Simulation summary

compound  case  method  remark  result
gas-phase oxidative addition MoCp(CO)(NO) + H2O → MoHCp(OH)(CO)(NO)  -  ωB97X-D3(BJ)  -  O···H separation in the product after cleavage of this bond 3.49 Å; O-H Mayer BO (cleaved bond, product) 0.00; d(Mo–O) of the new bond in the product 2.03 Å; Mo–O Mayer bond order in the product (new bond) 0.98; d(Mo–H) of the new bond in the product 1.70 Å; Mo–H Mayer bond order in the product (new bond) 0.79
V_O near the interface of m-HfO₂ (001) over amorphous SiO₂  0.5 Å into the monoclinic HfO2 from interface 2, at a site bonded to 2 Hf + 1 Si  HISS  one site in one model; the same calculation in HSE06 missed its lab check  Et − EV (0/-1, m-HfO₂) 5.88 eV; Et − EV (-1/-2, m-HfO₂) 6.49 eV
gaseous InF3(OMe2)  name: (dimethyl ether)trifluoroindium  B2GP-PLYP-D3(BJ)//ωB97X-D3(BJ)  not checked against measurements  IE_v 12.17 eV; adiabatic IE to a weakly bound cationic complex of fragments 10.54 eV; vertical electron affinity (VEA) 0.22 eV; AEA to a weakly bound anionic complex of fragments 1.53 eV; E(neutral) − E(anion) at the optimised anion geometry (weakly bound fragments) 3.87 eV
bare Mo(110) surface  reaction MoCl5 → MoCl4* + Cl* at a full inhibitor layer of benzotriazole (bound by benzotriazole → C6H5N3*; 2.0 per nm²), 1.54 nm² periodic slab model  optB88-vdW//r2SCAN+rVV10  not checked against measurements; the inhibitors move aside, over an unknown barrier  reaction energy from the separated reactants to the adsorbed products -4.55 eV
c-indium sesquioxide  Ga_In, 6-fold O-coordinated In site, mean distance 2.18 Å, total magnetic moment 1 μB for q = +1 and 0 μB for q = 0  DD-r2SCAN  the host also self-traps holes; such values missed their lab check  optical ionization energy (vertical) for hole detrapping from charge +1 2.13 eV
gaseous Si(SiMe3)Cl3  name: trichloro(trimethylsilyl)silane  ωB97X-D3(BJ)  -  R_Si–Si 2.318 Å; Si–Cl distance (center to ligand) 2.049 Å; Cl-Si-Cl angle (at the central atom) 107 degrees; smallest Cl-Si-Si angle (at the central atom) 111 degrees; largest Cl-Si-Si angle (at the central atom) 112 degrees
amorphous InGaZnO_x (In/Ga/Zn molar ratio 4/2/3)  O atom (bonded to 3 In and 1 Zn; 3.63 Å from the defect) at an O vacancy holding one H (charge -1; as H on metal; the missing O was bonded to 1 In, 1 Ga and 2 Zn; nearest metals In at 1.4 Å, In at 2.1 Å, In at 2.1 Å, Zn at 3.0 Å and Ga at 3.4 Å)  r2SCAN meta-GGA  such values missed their lab check; a learned potential made the glass; metals trap two of the electrons, and in HSE06 such forms are almost never as stable as charge +1  ¹⁷O quadrupolar coupling constant C_Q -2.39 MHz; ηQ 0.47
lanthanum-doped Hf₀.₅Zr₀.₅O₂ in the polar Pca2_1 phase, La on 6.25% of cation sites with compensating V_O on 1.56% of O sites  (001)-oriented film, ε = -1% (biaxial), one Hf₁₅Zr₁₅La₂O₆₃ special quasirandom structure, monodomain, x1 along the long cell axis, x3 along P referenced to fluorite  r2SCAN meta-GGA  not checked against measurements  piezoelectric stress constant e33 -1.08 C/m²; piezoelectric stress constant e31 -1.38 C/m²; piezoelectric stress constant e32 -1.69 C/m²; piezoelectric stress constant e15 -0.23 C/m²; piezoelectric stress constant e24 0.69 C/m²
H atom transfer from adsorbed CH₂C(CH₂)NH to the Si-terminated CoSi₂(111) surface, leaving CH₂C(CH₂)N*  -  rev-vdW-DF2  this method missed its lab check  Ea from the adsorbed reactant 0.93 eV
unsupported (101) nanosheet comprising 8 cationic layers of orthorhombic Pca21-ZrO₂  polar axis along c, 4 H₂O adsorbed on each surface per 37 Å² cell  one-shot HSE06 on r2SCAN+rVV10 orbitals and geometries  not checked against measurements; includes the effect of the field from its faces' net charge; it may have no barrier to the lower form; only metastable  surface excess energy per unit area relative to the parent crystal and gaseous H₂O at 0 K, averaged over both sides -0.229 J/m^2; energy above the monoclinic bulk (space group P21/c), with H₂O referenced to the free molecule at 0 K -3.9 meV per cation
SiO₂ film on the Si(110) substrate  Si atom (bonded to 1 O at 1.87 Å and 3 Si at 2.34 to 2.38 Å; 2.5 Å from the defect's centre; 0.8 Å into the Si from the interface) at interstitial H (charge +1; 1.2 Å into the amorphous SiO2 from the interface) in a stack  PBEsol ΔSCF on HSE06 geometries  atoms' shifts narrowly missed their lab check; one small model of the interface; the frozen core made Si's shifts 12% too large in test molecules  EB(Si 2p, with defect) − EB(Si 2p, same atom without defect) 0.68 eV; contribution of initial-state effects to the silicon 2p XPS shift compared with the same atom without the defect 0.92 eV; core-hole screening contribution to the Si 2p shift with respect to the same atom in the absence of the defect -0.24 eV
hydroxylated monoclinic HfO2(-111), with 2.3 terminal OH and 2.3 bridging OH per nm²  N atom (bonded to N and C; accepting an H bond from O) of intact adsorbed benzotriazole, coverage 0.76 per nm²  HSE06 ΔSCF on r2SCAN+rVV10 geometries  its lab check passed, but had no case like this  N 1s BE (vs. E_vac of the adsorbate-free surface, one-point calibration to experiment) 405.03 eV